DFT results

wurtzite GaN with Gd on 8.33% of the cation sites, (0001) film at -1% biaxial strain, one quasi-random Ga44Gd4N48 cell by DFT (LDA) (remark: not checked against measurements) → open-circuit longitudinal sound velocity along the c axis 7.40 km/s
(Zn, Ti)-codoped w-AlN with Zn on 4.17% and Ti on 4.17% of cation sites, zero stress, one Al44Zn2Ti2N48 special quasirandom structure (SQS) by DFT-HSE06 → open-circuit longitudinal sound velocity along the c axis 10.59 km/s
layer-ordered wurtzite AlN with Sc on 25% of cation sites, all in every second (0001) cation layer, no applied stress or strain, modeled with an Al36Sc12N48 cell by DFT-HSE06 → open-circuit longitudinal sound velocity along the c axis 9.55 km/s
wurtzite AlN with La on 16.7% of the cation sites, (0001) film at +2% biaxial strain, one quasi-random Al40La8N48 cell by DFT-r2SCAN (remark: not checked against measurements) → open-circuit longitudinal sound velocity along the c axis 8.54 km/s
wurtzite Al0.67Sc0.33N with 8.33% B on the cation sublattice, zero stress, one Al28Sc16B4N48 special quasirandom structure (SQS) by DFT-HSE06 → open-circuit longitudinal sound velocity along the c axis 8.18 km/s
wurtzite AlN with 33.3% Y on the cation sublattice, (0001) film, biaxial strain ε = +1%, one quasi-random cation arrangement in an Al32Y16N48 cell by DFT-r2SCAN (remark: not checked against measurements) → open-circuit longitudinal sound velocity along the c axis 7.95 km/s
wurtzite Al0.67Sc0.33N with Zn on 6.25% of the cation sites and compensating vacancies on 2.08% of the N sites, stress-free, one quasi-random Al29Sc16Zn3N47 cell by DFT-PBEsol → open-circuit longitudinal sound velocity along the c axis 8.13 km/s
wurtzite GaN with 45.8% Sc on the cation sublattice, zero stress, one Ga26Sc22N48 special quasirandom structure (SQS) by DFT (LDA) (remark: not checked against measurements) → open-circuit longitudinal sound velocity along the c axis 6.64 km/s
wurtzite AlN with 2.08% B on the cation sublattice, zero stress, one Al47BN48 special quasirandom structure (SQS) by DFT (LDA) → open-circuit longitudinal sound velocity along the c axis 11.02 km/s
wurtzite ZnO with 50% Mg on the cation sublattice, (0001) film, biaxial strain ε = -1%, one quasi-random cation arrangement in a Zn24Mg24O48 cell by DFT-r2SCAN (remark: not checked against measurements) → open-circuit longitudinal sound velocity along the c axis 7.33 km/s
wurtzite-type Al0.75Sc0.25N containing Hf at 6.25% of cation sites and charge-balancing cation vacancies at 2.08% of cation sites, (0001) film, biaxial strain ε = -2%, one quasi-random cation arrangement in an Al32Sc12Hf3N48 cell by DFT-PBEsol (remark: not checked against measurements) → open-circuit longitudinal sound velocity along the c axis 8.14 km/s
(Zn, Ti)-codoped w-GaN with Zn on 8.33% and Ti on 8.33% of cation sites, zero stress, one Ga40Zn4Ti4N48 special quasirandom structure (SQS) by DFT-r2SCAN (remark: not checked against measurements) → open-circuit longitudinal sound velocity along the c axis 7.81 km/s
(Ca, Ti)-codoped w-AlN with Ca on 16.7% and Ti on 16.7% of cation sites, (0001) film, biaxial strain ε = -2%, one quasi-random cation arrangement in an Al32Ca8Ti8N48 cell by r2SCAN+rVV10 (remark: not checked against measurements) → open-circuit longitudinal sound velocity along the c axis 9.31 km/s
(Zn, Sn)-codoped w-GaN with Zn on 4.17% and Sn on 4.17% of cation sites, zero stress, one Ga44Zn2Sn2N48 special quasirandom structure (SQS) by DFT (LDA) (remark: not checked against measurements) → open-circuit longitudinal sound velocity along the c axis 7.96 km/s
(Ca, Ti)-codoped w-GaN with Ca on 16.7% and Ti on 16.7% of cation sites, (0001) film, biaxial strain ε = 0%, one quasi-random cation arrangement in a Ga32Ca8Ti8N48 cell by DFT-r2SCAN (remark: not checked against measurements) → open-circuit longitudinal sound velocity along the c axis 7.05 km/s
(Zn, Ti)-codoped w-AlN with Zn on 16.7% and Ti on 16.7% of cation sites, (0001) film, biaxial strain ε = 0%, one quasi-random cation arrangement in an Al32Zn8Ti8N48 cell by DFT (LDA) (remark: not checked against measurements) → open-circuit longitudinal sound velocity along the c axis 8.90 km/s
wurtzite AlN with 16.7% Gd on the cation sublattice, (0001) film, biaxial strain ε = +1%, one quasi-random cation arrangement in an Al40Gd8N48 cell by DFT-PBEsol (remark: not checked against measurements) → open-circuit longitudinal sound velocity along the c axis 8.11 km/s
wurtzite Al0.83Sc0.17N with 4.17% Gd on the cation sublattice, zero stress, one Al38Sc8Gd2N48 special quasirandom structure (SQS) by DFT-PBEsol → open-circuit longitudinal sound velocity along the c axis 8.93 km/s
wurtzite GaN with 25% Yb on the cation sublattice, zero stress, one Ga36Yb12N48 special quasirandom structure (SQS) by DFT-HSE06 (remark: not checked against measurements) → open-circuit longitudinal sound velocity along the c axis 6.20 km/s
wurtzite Al0.75Sc0.25N with 8.33% B on the cation sublattice, (0001) film, biaxial strain ε = +3%, one quasi-random cation arrangement in an Al32Sc12B4N48 cell by DFT-PBEsol (remark: not checked against measurements) → open-circuit longitudinal sound velocity along the c axis 8.52 km/s
wurtzite GaN with 8.33% Sc on the cation sublattice, (0001) film, biaxial strain ε = -2%, one quasi-random cation arrangement in a Ga44Sc4N48 cell by DFT (LDA) (remark: not checked against measurements) → open-circuit longitudinal sound velocity along the c axis 8.13 km/s
wurtzite GaN with Zn on 4.17% of the cation sites and Ta on 2.08% of the cation sites, stress-free, one quasi-random Ga45Zn2TaN48 cell by DFT (LDA) (remark: not checked against measurements) → open-circuit longitudinal sound velocity along the c axis 7.87 km/s
Ca,O-codoped wurtzite Al0.67Sc0.33N with 8.33% of the cation sites occupied by Ca and 8.33% of the anion sites by O, zero stress, one Al28Sc16Ca4N44O4 special quasirandom structure (SQS) by DFT-PBEsol → open-circuit longitudinal sound velocity along the c axis 8.25 km/s
(Mg, Ta)-codoped w-GaN with Mg on 33.3% and Ta on 16.7% of cation sites, zero stress, one Ga24Mg16Ta8N48 special quasirandom structure (SQS) by DFT-PBEsol (remark: not checked against measurements) → open-circuit longitudinal sound velocity along the c axis 6.01 km/s